Computed values

We ran LDA (VWN) on Pb2Sn2TeS3 in P4/mmm (remark: doubtful: it includes the strain energy of another functional's geometry) and found that its mixing enthalpy with respect to P4/mmm PbSnS2 and P4/mmm PbSnTe2 is 83.05 meV per atom.